Relaxed structures from a DFT study of N on O's site next to Sr on Hf's site in HfO2 (P21/c)

They can include metastable forms and reference structures, such as a clean host or a free molecule. Learned potentials proposed many of the starting structures, and made any amorphous part.

A periodic cell (Hf47NO95Sr, charge +3), relaxed in HSE06:
144
Lattice="-4.2463 10.3485 -5.2284 4.2463 10.3485 5.2284 11.134 -5.1742 -5.2284" pbc="T T T"
N 8.556 5.795 -8.052
O 6.199 6.355 -7.805
O 6.646 3.817 -7.707
O 6.565 9.205 -7.725
O 8.797 6.705 -7.225
O 8.542 1.683 -7.066
O 3.384 6.864 -7.043
Hf 5.049 2.772 -6.776
Hf 5.128 7.943 -6.784
Hf 0.019 7.998 -6.736
Hf 7.304 0.211 -6.323
Hf 2.209 5.378 -6.325
O 9.036 9.29 -6.268
Hf 2.265 10.558 -6.332
Hf 7.294 10.569 -6.342
Hf 7.179 5.24 -6.231
O 8.893 -0.957 -5.998
O 3.895 4.24 -5.973
O 9.014 4.264 -5.989
O 3.937 9.465 -6.015
O -1.187 9.511 -5.905
O 11.003 -3.867 -5.382
O 10.891 11.674 -5.357
O 5.734 1.346 -5.341
O 10.958 1.404 -5.342
O 0.649 6.497 -5.331
O 5.725 6.482 -5.276
O 10.937 6.507 -5.268
O 0.627 11.648 -5.299
O 5.77 11.672 -5.348
O 6.212 3.843 -5.091
O 1.206 8.962 -5.107
O 6.261 9.002 -5.133
O 8.129 6.138 -4.557
O 8.055 0.94 -4.457
O 8.109 11.194 -4.485
O 2.947 6.014 -4.423
O 2.944 11.212 -4.412
Hf 4.686 10.12 -4.152
Hf 9.689 -0.199 -4.142
Hf 4.64 4.958 -4.094
Hf 9.783 4.96 -4.123
Hf -0.222 10.001 -4.123
Hf 9.803 10.155 -4.13
Hf 9.836 15.372 -4.114
O -2.141 11.178 -3.965
Hf 6.879 2.383 -3.673
Hf 12.011 2.376 -3.693
Hf 1.816 7.474 -3.671
Hf 6.908 7.551 -3.724
Hf 1.795 12.714 -3.719
Hf 6.906 12.716 -3.727
Hf 12.032 12.731 -3.684
Hf 12.063 7.524 -3.619
O 8.562 -1.695 -3.387
O 8.564 3.532 -3.371
O 3.499 8.615 -3.407
O -1.588 8.651 -3.393
O 8.629 8.655 -3.446
O 3.445 13.844 -3.404
O 8.597 13.836 -3.425
O 3.419 3.523 -3.27
O 10.445 11.568 -2.751
O 5.318 1.274 -2.703
O 10.427 1.31 -2.744
O 0.216 6.41 -2.714
O 5.344 6.431 -2.709
O 10.458 6.415 -2.699
O 0.181 11.586 -2.697
O 5.3 11.617 -2.742
O 5.3 16.797 -2.719
O 0.421 14.269 -2.641
O 5.808 -1.239 -2.491
O 0.697 3.905 -2.513
O 5.783 3.914 -2.492
O 10.948 3.906 -2.507
O 0.749 9.051 -2.485
O 5.818 9.103 -2.522
O 10.918 9.079 -2.516
O 5.792 14.265 -2.514
O 7.684 6.855 -1.872
O 7.64 12.009 -1.882
O 7.657 1.707 -1.819
O 12.761 1.705 -1.808
O 2.588 6.799 -1.771
O 12.791 6.848 -1.813
O 2.44 12.128 -1.793
O 2.551 17.284 -1.809
O 2.504 1.655 -1.736
Hf 4.266 7.997 -1.566
Hf -0.905 2.803 -1.506
Hf 4.221 2.766 -1.495
Hf 9.377 2.808 -1.531
Hf -0.909 7.979 -1.508
Hf 9.362 7.979 -1.529
Hf 4.23 13.146 -1.531
Hf -0.633 13.161 -1.324
Hf 1.264 0.152 -1.161
Hf 1.282 5.376 -1.097
Hf 6.525 5.376 -1.126
Hf 11.588 5.375 -1.063
Hf 1.372 10.532 -1.051
Hf 6.451 10.566 -1.092
Hf 1.387 15.827 -1.075
O 8.186 4.292 -0.78
O 13.329 4.308 -0.797
O 8.141 9.443 -0.779
O 3.072 9.479 -0.823
O 3.021 14.653 -0.811
O 2.897 4.039 -0.461
O 0.016 4.049 -0.077
O 4.908 6.52 -0.14
O 10.017 6.504 -0.099
O 4.875 11.666 -0.128
O 10.491 3.843 0.109
O 5.382 3.863 0.079
O 5.377 9.01 0.102
O 10.455 9.028 0.118
O 0.228 9.062 0.121
O 0.298 14.221 0.124
O 5.338 14.171 0.107
O 0.278 19.383 0.139
O 7.203 6.081 0.782
O 12.361 6.078 0.793
O 2.098 11.21 0.81
O 7.216 11.279 0.778
O 2.097 16.44 0.763
O 2.026 5.838 0.949
Hf 3.958 5.181 0.979
Hf 8.925 4.97 1.095
Hf 3.801 10.128 1.072
Hf 8.922 10.165 1.078
Hf 3.8 15.301 1.081
Sr 1.317 3.091 1.368
Hf 11.131 7.547 1.527
Hf 6.093 7.608 1.529
Hf 6.003 12.723 1.543
O 2.637 8.574 1.775
O 2.606 13.832 1.843
O 7.723 8.722 1.884
O 4.523 6.482 2.498
O 4.455 11.596 2.47
O 4.911 9.1 2.716
Hf 3.313 7.975 3.709

A periodic cell (Hf47NO95Sr, charge +2, net moment 1 μB), relaxed in HSE06:
144
Lattice="-4.2463 10.3485 -5.2284 4.2463 10.3485 5.2284 11.134 -5.1742 -5.2284" pbc="T T T"
Sr 7.957 7.815 -8.989
O 6.167 6.378 -7.893
O 6.629 3.817 -7.712
O 6.561 9.217 -7.69
O 8.556 1.689 -7.13
O 3.381 6.876 -7.043
O 8.613 6.987 -6.839
Hf 5.145 7.94 -6.774
Hf 0.026 7.958 -6.767
Hf 5.073 2.81 -6.74
Hf 7.392 5.402 -6.377
Hf 2.3 10.555 -6.364
Hf 7.321 0.203 -6.324
Hf 2.216 5.385 -6.321
Hf 7.314 10.57 -6.315
O 9.097 9.506 -6.124
O 8.93 -0.941 -6.007
O 3.883 4.249 -5.975
O 9.067 4.227 -5.978
O 3.951 9.468 -6.017
O -1.133 9.435 -5.947
O 10.955 -3.919 -5.434
O 5.75 1.337 -5.346
O 10.938 1.375 -5.323
O 0.648 6.487 -5.328
O 5.777 6.491 -5.326
O 10.947 6.472 -5.253
O 0.651 11.659 -5.331
O 5.754 11.676 -5.333
O 10.864 11.66 -5.341
O 6.241 3.849 -5.123
O 1.248 8.95 -5.137
O 6.256 9.008 -5.105
O 8.082 0.939 -4.478
O 2.976 6.03 -4.436
O 8.076 6.004 -4.414
O 2.92 11.211 -4.414
O 8.067 11.203 -4.42
Hf -0.125 10.108 -4.218
Hf 9.754 10.105 -4.161
O -2.108 10.923 -4.206
Hf 9.728 -0.205 -4.128
Hf 9.786 4.942 -4.104
Hf 4.706 4.961 -4.146
Hf 4.684 10.124 -4.141
Hf 9.817 15.354 -4.122
Hf 6.893 2.403 -3.716
Hf 12.029 2.376 -3.675
Hf 1.822 7.46 -3.672
Hf 6.905 7.522 -3.731
Hf 11.869 12.647 -3.703
Hf 1.785 12.739 -3.697
Hf 6.9 12.725 -3.701
Hf 12.05 7.535 -3.641
O 8.632 8.594 -3.455
O 8.575 -1.697 -3.399
O 8.607 3.474 -3.379
O 3.477 8.628 -3.391
O -1.838 8.942 -3.366
O 8.59 13.838 -3.412
O 3.431 13.859 -3.387
O 3.442 3.53 -3.298
N -2.476 10.143 -3.197
O 5.33 1.28 -2.723
O 10.442 1.312 -2.739
O 0.179 6.426 -2.715
O 5.333 6.431 -2.722
O 10.456 6.419 -2.695
O 0.189 11.58 -2.711
O 5.291 11.617 -2.732
O 10.411 11.555 -2.743
O 0.318 14.219 -2.654
O 5.318 16.783 -2.73
O 5.812 -1.24 -2.512
O 0.7 3.908 -2.512
O 5.805 3.921 -2.511
O 10.953 3.915 -2.502
O 0.633 9.033 -2.533
O 5.805 9.1 -2.513
O 10.916 9.076 -2.51
O 5.776 14.268 -2.502
O 7.666 1.707 -1.831
O 12.75 1.74 -1.79
O 2.56 6.797 -1.778
O 7.651 6.891 -1.826
O 12.79 6.855 -1.821
O 2.462 12.102 -1.803
O 7.622 12.05 -1.836
O 2.552 17.226 -1.83
O 2.53 1.644 -1.748
Hf 4.258 7.985 -1.556
Hf -0.9 2.801 -1.511
Hf 4.234 2.79 -1.53
Hf 9.385 2.796 -1.527
Hf 9.362 7.973 -1.524
Hf 4.226 13.148 -1.519
Hf -0.876 7.929 -1.442
Hf -0.825 13.06 -1.316
Hf 1.305 0.141 -1.153
Hf 1.3 5.329 -1.056
Hf 6.518 5.378 -1.122
Hf 11.588 5.383 -1.07
Hf 1.36 10.536 -1.057
Hf 6.459 10.569 -1.097
Hf 1.334 15.781 -1.071
O 8.189 4.293 -0.792
O 13.31 4.301 -0.801
O 3.052 9.463 -0.82
O 8.163 9.469 -0.8
O 2.99 14.636 -0.79
O 2.904 4.041 -0.487
O 4.893 6.498 -0.126
O 10.01 6.508 -0.101
O 4.884 11.67 -0.128
O 0.057 4.003 -0.031
O 10.49 3.847 0.117
O 5.387 3.855 0.069
O 0.266 9.023 0.119
O 5.369 9.001 0.101
O 10.472 9.028 0.11
O 0.271 14.19 0.132
O 5.325 14.179 0.115
O 0.252 19.333 0.113
O 2.097 16.504 0.744
O 7.201 6.062 0.78
O 12.347 6.072 0.789
O 2.112 11.224 0.79
O 7.212 11.259 0.793
O 2.046 5.901 0.922
Hf 3.92 5.131 0.999
Hf 8.926 4.968 1.088
Hf 3.81 10.133 1.069
Hf 8.929 10.161 1.074
Hf 3.782 15.308 1.082
Hf 6.08 7.578 1.531
Hf 11.145 7.55 1.523
Hf 6.014 12.726 1.536
O 2.644 8.598 1.791
O 7.737 8.68 1.845
O 2.601 13.844 1.844
O 4.508 6.458 2.513
O 4.477 11.596 2.463
O 4.933 9.093 2.717
Hf 3.317 7.985 3.705

A periodic cell (Hf47NO95Sr, charge +3), relaxed in DD-r2SCAN (22% exact exchange):
144
Lattice="-4.2408 10.328 -5.2028 4.2408 10.328 5.2028 11.0645 -5.164 -5.2028" pbc="T T T"
N 8.484 5.778 -8.023
O 6.147 6.347 -7.768
O 6.592 3.815 -7.671
O 6.51 9.19 -7.689
O 8.731 6.683 -7.196
O 8.465 1.698 -7.015
O 3.333 6.868 -6.992
Hf 5.083 7.927 -6.751
Hf 5.006 2.765 -6.742
Hf -0.002 7.978 -6.702
Hf 7.246 0.21 -6.291
Hf 2.176 5.365 -6.294
O 8.973 9.273 -6.255
Hf 2.231 10.535 -6.302
Hf 7.236 10.545 -6.311
Hf 7.127 5.231 -6.202
O 8.846 -0.932 -5.988
O 3.869 4.251 -5.96
O 8.962 4.27 -5.97
O 3.91 9.466 -6.002
O -1.192 9.503 -5.888
O 10.923 -3.86 -5.346
O 5.682 1.348 -5.311
O 10.876 1.396 -5.308
O 0.621 6.487 -5.299
O 0.601 11.63 -5.271
O 5.717 11.65 -5.315
O 10.812 11.651 -5.326
O 5.676 6.472 -5.249
O 10.862 6.492 -5.238
O 6.17 3.835 -5.067
O 1.188 8.944 -5.087
O 6.217 8.984 -5.11
O 8.067 6.117 -4.522
O 7.986 0.918 -4.415
O 2.903 5.984 -4.383
O 2.897 11.167 -4.369
O 8.043 11.155 -4.448
Hf 9.635 -0.196 -4.121
Hf 4.605 4.952 -4.074
Hf 9.725 4.952 -4.101
Hf -0.233 9.986 -4.105
Hf 4.648 10.104 -4.13
Hf 9.743 10.138 -4.107
Hf 9.775 15.346 -4.094
O -2.147 11.15 -3.96
Hf 6.831 2.382 -3.655
Hf 11.941 2.373 -3.673
Hf 1.793 7.463 -3.654
Hf 6.859 7.541 -3.705
Hf 1.771 12.693 -3.702
Hf 6.858 12.694 -3.709
Hf 11.958 12.708 -3.665
Hf 11.99 7.513 -3.601
O 8.521 -1.711 -3.389
O 8.521 3.51 -3.367
O -1.588 8.629 -3.385
O 3.483 8.579 -3.405
O 8.587 8.622 -3.443
O 3.432 13.795 -3.404
O 8.556 13.79 -3.427
O 3.403 3.5 -3.271
O 5.277 1.27 -2.687
O 10.36 1.307 -2.724
O 0.197 6.4 -2.696
O 5.302 6.417 -2.692
O 10.39 6.401 -2.681
O 10.377 11.546 -2.732
O 0.162 11.562 -2.683
O 5.256 11.591 -2.722
O 5.258 16.761 -2.699
O 0.417 14.24 -2.628
O 5.776 -1.235 -2.482
O 0.689 3.903 -2.504
O 5.75 3.911 -2.481
O 10.893 3.9 -2.499
O 0.742 9.036 -2.477
O 5.786 9.087 -2.512
O 10.862 9.064 -2.507
O 5.76 14.238 -2.504
O 7.581 12.004 -1.857
O 7.596 1.727 -1.788
O 12.681 1.719 -1.781
O 7.624 6.862 -1.844
O 12.705 6.857 -1.785
O 2.4 12.129 -1.762
O 2.515 17.268 -1.781
O 2.475 1.668 -1.712
O 2.555 6.805 -1.743
Hf 4.24 7.98 -1.555
Hf -0.904 2.794 -1.494
Hf 4.197 2.76 -1.488
Hf 9.325 2.8 -1.52
Hf -0.909 7.961 -1.498
Hf 9.312 7.961 -1.52
Hf 4.203 13.116 -1.521
Hf -0.637 13.126 -1.319
Hf 1.255 0.154 -1.149
Hf 1.268 5.362 -1.091
Hf 6.485 5.364 -1.118
Hf 11.525 5.362 -1.059
Hf 6.413 10.543 -1.087
Hf 1.37 15.79 -1.071
Hf 1.36 10.508 -1.046
O 8.156 4.305 -0.792
O 13.274 4.32 -0.813
O 8.111 9.443 -0.791
O 3.069 9.484 -0.836
O 3.017 14.645 -0.824
O 2.888 4.05 -0.475
O 0.022 4.032 -0.073
O 4.877 6.512 -0.133
O 9.959 6.494 -0.094
O 4.841 11.646 -0.12
O 10.444 3.834 0.105
O 5.357 3.856 0.079
O 0.232 9.038 0.116
O 5.355 8.992 0.099
O 10.409 9.009 0.114
O 5.316 14.143 0.102
O 0.297 14.19 0.118
O 0.281 19.342 0.137
O 7.153 6.05 0.799
O 12.285 6.046 0.806
O 2.074 11.166 0.826
O 7.168 11.24 0.791
O 2.073 16.389 0.776
Hf 3.937 5.173 0.981
O 2.002 5.807 0.967
Hf 8.884 4.963 1.091
Hf 3.786 10.112 1.071
Hf 8.882 10.148 1.074
Hf 3.784 15.275 1.077
Sr 1.334 3.091 1.37
Hf 11.078 7.536 1.52
Hf 6.061 7.597 1.523
Hf 5.973 12.701 1.535
O 2.643 8.535 1.747
O 2.612 13.784 1.816
O 7.703 8.685 1.858
O 4.498 6.467 2.494
O 4.431 11.573 2.467
O 4.899 9.086 2.701
Hf 3.309 7.958 3.693

A periodic cell (Hf47NO95Sr, charge +2, net moment 1 μB), relaxed in DD-r2SCAN (22% exact exchange):
144
Lattice="-4.2408 10.328 -5.2028 4.2408 10.328 5.2028 11.0645 -5.164 -5.2028" pbc="T T T"
Sr 7.925 7.814 -8.949
O 6.116 6.366 -7.853
O 6.576 3.815 -7.676
O 6.514 9.2 -7.658
O 8.482 1.701 -7.079
O 3.333 6.881 -6.993
O 8.537 6.98 -6.782
Hf 5.029 2.801 -6.708
Hf 0.006 7.938 -6.735
Hf 5.104 7.922 -6.745
Hf 7.263 0.2 -6.292
Hf 2.185 5.371 -6.291
Hf 7.329 5.386 -6.339
Hf 2.267 10.531 -6.334
Hf 7.259 10.545 -6.285
O 9.047 9.502 -6.113
O 8.882 -0.917 -5.997
O 9.015 4.234 -5.955
O 3.86 4.261 -5.964
O 3.927 9.468 -6.006
O -1.138 9.427 -5.93
O 10.881 -3.908 -5.398
O 5.698 1.34 -5.316
O 10.86 1.371 -5.291
O 0.623 6.478 -5.299
O 5.726 6.481 -5.297
O 0.626 11.642 -5.303
O 10.788 11.639 -5.31
O 5.704 11.655 -5.302
O 10.872 6.459 -5.22
O 6.201 3.841 -5.1
O 1.229 8.931 -5.116
O 6.214 8.989 -5.086
O 8.011 0.915 -4.434
O 2.933 6 -4.399
O 8.004 5.969 -4.366
O 2.873 11.164 -4.371
O 8 11.158 -4.381
Hf -0.137 10.09 -4.197
O -2.114 10.898 -4.194
Hf 9.673 -0.203 -4.106
Hf 9.726 4.934 -4.079
Hf 4.671 4.955 -4.125
Hf 4.648 10.107 -4.121
Hf 9.695 10.089 -4.139
Hf 9.759 15.33 -4.102
Hf 6.847 2.401 -3.697
Hf 11.958 2.373 -3.655
Hf 1.8 7.45 -3.656
Hf 6.858 7.513 -3.713
Hf 11.799 12.626 -3.684
Hf 1.76 12.718 -3.679
Hf 6.853 12.702 -3.684
Hf 11.979 7.523 -3.622
O 8.597 8.553 -3.46
O 8.537 -1.713 -3.401
O 8.571 3.443 -3.379
O 3.463 8.592 -3.391
O -1.835 8.92 -3.351
O 3.42 13.808 -3.391
O 8.553 13.789 -3.417
O 3.424 3.509 -3.297
N -2.469 10.124 -3.178
O 5.29 1.275 -2.707
O 10.377 1.307 -2.719
O 0.162 6.416 -2.699
O 5.291 6.417 -2.704
O 10.39 6.405 -2.675
O 10.345 11.534 -2.724
O 0.162 11.559 -2.694
O 5.248 11.59 -2.714
O 5.278 16.746 -2.713
O 0.323 14.192 -2.637
O 5.781 -1.236 -2.504
O 0.694 3.906 -2.503
O 5.773 3.916 -2.501
O 10.898 3.909 -2.493
O 0.63 9.019 -2.523
O 5.776 9.084 -2.507
O 10.86 9.063 -2.501
O 5.745 14.24 -2.494
O 7.604 1.729 -1.797
O 12.667 1.759 -1.76
O 2.53 6.8 -1.752
O 7.588 6.905 -1.796
O 12.706 6.864 -1.793
O 7.562 12.048 -1.811
O 2.423 12.1 -1.776
O 2.52 17.208 -1.809
O 2.504 1.653 -1.728
Hf -0.898 2.792 -1.501
Hf 4.211 2.783 -1.522
Hf 9.334 2.787 -1.517
Hf 4.234 7.968 -1.547
Hf 9.312 7.955 -1.516
Hf 4.2 13.118 -1.512
Hf -0.877 7.914 -1.434
Hf -0.826 13.03 -1.306
Hf 1.295 0.142 -1.145
Hf 1.286 5.317 -1.05
Hf 6.481 5.368 -1.117
Hf 11.526 5.369 -1.065
Hf 1.346 10.512 -1.051
Hf 6.422 10.545 -1.093
Hf 1.319 15.744 -1.069
O 8.163 4.31 -0.81
O 13.259 4.317 -0.819
O 3.048 9.466 -0.834
O 8.136 9.474 -0.817
O 2.986 14.626 -0.804
O 2.891 4.042 -0.491
O 4.86 6.49 -0.12
O 9.953 6.498 -0.095
O 4.851 11.649 -0.121
O 0.06 3.99 -0.032
O 5.363 3.85 0.068
O 10.444 3.837 0.112
O 0.271 9.002 0.116
O 5.35 8.984 0.095
O 10.426 9.009 0.106
O 0.276 14.161 0.128
O 5.306 14.15 0.109
O 0.258 19.295 0.112
O 7.151 6.029 0.794
O 12.273 6.039 0.803
O 2.089 11.181 0.806
O 7.165 11.22 0.803
O 2.08 16.459 0.753
O 2.021 5.867 0.941
Hf 3.899 5.123 1.002
Hf 8.887 4.961 1.083
Hf 3.795 10.116 1.066
Hf 8.889 10.145 1.069
Hf 3.768 15.282 1.076
Hf 11.093 7.539 1.516
Hf 6.05 7.566 1.522
Hf 5.986 12.704 1.527
O 2.651 8.557 1.763
O 7.717 8.643 1.816
O 2.606 13.798 1.817
O 4.483 6.445 2.506
O 4.454 11.574 2.457
O 4.922 9.077 2.699
Hf 3.314 7.967 3.688

A periodic cell (Hf47NO95Sr, charge +3), relaxed in r2SCAN:
144
Lattice="-4.2421 10.3633 -5.2226 4.2421 10.3633 5.2226 11.0983 -5.1817 -5.2226" pbc="T T T"
N 8.499 5.8 -8.043
O 6.168 6.365 -7.807
O 6.621 3.824 -7.7
O 6.544 9.218 -7.716
O 8.761 6.731 -7.207
O 8.496 1.703 -7.039
O 3.357 6.891 -7.017
Hf 5.029 2.78 -6.765
Hf 5.107 7.962 -6.773
Hf 0.01 8.012 -6.723
Hf 7.271 0.214 -6.317
Hf 2.19 5.39 -6.319
O 9.008 9.316 -6.268
Hf 2.243 10.577 -6.325
Hf 7.264 10.586 -6.335
Hf 7.157 5.251 -6.231
O 8.874 -0.935 -6.014
O 3.887 4.268 -5.987
O 8.993 4.282 -5.994
O 3.926 9.497 -6.027
O -1.188 9.535 -5.913
O 10.951 -3.873 -5.369
O 5.7 1.353 -5.332
O 10.909 1.401 -5.332
O 0.629 6.512 -5.322
O 5.695 6.496 -5.277
O 10.89 6.515 -5.259
O 0.606 11.671 -5.293
O 5.736 11.689 -5.338
O 10.842 11.69 -5.348
O 6.198 3.847 -5.088
O 1.198 8.978 -5.1
O 6.242 9.014 -5.127
O 8.09 6.127 -4.527
O 8.069 11.193 -4.46
O 8.013 0.919 -4.429
O 2.92 6.006 -4.398
O 2.915 11.207 -4.386
Hf 9.664 -0.203 -4.135
Hf 4.626 4.964 -4.09
Hf 9.757 4.962 -4.114
Hf -0.236 10.021 -4.115
Hf 4.668 10.134 -4.144
Hf 9.773 10.164 -4.124
Hf 9.803 15.389 -4.112
O -2.157 11.187 -3.98
Hf 6.851 2.385 -3.671
Hf 11.974 2.376 -3.689
Hf 1.799 7.486 -3.669
Hf 6.879 7.56 -3.722
Hf 1.78 12.732 -3.716
Hf 6.878 12.731 -3.724
Hf 11.986 12.745 -3.681
Hf 12.021 7.533 -3.616
O 8.61 8.648 -3.458
O 8.547 -1.719 -3.405
O 8.548 3.516 -3.384
O 3.493 8.611 -3.421
O -1.59 8.653 -3.402
O 3.445 13.841 -3.421
O 8.579 13.835 -3.443
O 3.419 3.508 -3.291
O 5.29 1.273 -2.699
O 10.386 1.308 -2.737
O 0.197 6.42 -2.71
O 5.314 6.438 -2.707
O 10.414 6.42 -2.692
O 0.166 11.603 -2.695
O 5.269 11.63 -2.735
O 10.401 11.582 -2.744
O 5.271 16.818 -2.711
O 0.427 14.293 -2.636
O 5.798 -1.239 -2.487
O 0.699 3.916 -2.512
O 5.773 3.925 -2.49
O 10.926 3.911 -2.506
O 0.747 9.068 -2.482
O 5.806 9.119 -2.52
O 10.893 9.094 -2.514
O 5.782 14.288 -2.512
O 7.601 12.047 -1.859
O 7.618 1.732 -1.793
O 12.715 1.725 -1.785
O 7.643 6.89 -1.845
O 12.737 6.88 -1.789
O 2.414 12.168 -1.768
O 2.526 17.328 -1.785
O 2.484 1.675 -1.716
O 2.563 6.831 -1.749
Hf 4.252 8.013 -1.562
Hf -0.903 2.807 -1.5
Hf 4.211 2.774 -1.493
Hf 9.351 2.812 -1.525
Hf -0.908 7.991 -1.503
Hf 9.337 7.994 -1.523
Hf 4.219 13.166 -1.526
Hf -0.635 13.177 -1.324
Hf 1.256 0.16 -1.152
Hf 1.272 5.386 -1.098
Hf 6.502 5.386 -1.125
Hf 11.549 5.384 -1.064
Hf 1.362 10.55 -1.052
Hf 6.427 10.583 -1.092
Hf 1.375 15.848 -1.077
O 8.177 4.322 -0.8
O 13.301 4.335 -0.82
O 3.075 9.517 -0.842
O 8.131 9.479 -0.797
O 3.024 14.695 -0.831
O 2.898 4.071 -0.487
O 0.023 4.045 -0.072
O 4.887 6.535 -0.138
O 9.977 6.517 -0.095
O 4.85 11.687 -0.123
O 10.471 3.845 0.108
O 5.375 3.866 0.08
O 5.37 9.022 0.101
O 10.437 9.038 0.118
O 0.237 9.068 0.12
O 0.306 14.238 0.123
O 5.333 14.19 0.105
O 0.281 19.404 0.137
O 7.169 6.068 0.806
O 12.312 6.065 0.812
O 2.079 11.204 0.831
O 7.184 11.275 0.798
O 2.078 16.444 0.781
Hf 3.951 5.191 0.983
O 2.009 5.826 0.973
Hf 8.905 4.975 1.097
Hf 3.794 10.142 1.076
Hf 8.903 10.179 1.08
Hf 3.792 15.321 1.082
Sr 1.35 3.106 1.373
Hf 6.073 7.619 1.528
Hf 11.098 7.556 1.525
Hf 5.984 12.739 1.539
O 2.645 8.565 1.752
O 2.613 13.83 1.82
O 7.718 8.713 1.862
O 4.501 6.493 2.501
O 4.433 11.614 2.474
O 4.91 9.12 2.713
Hf 3.314 7.989 3.708
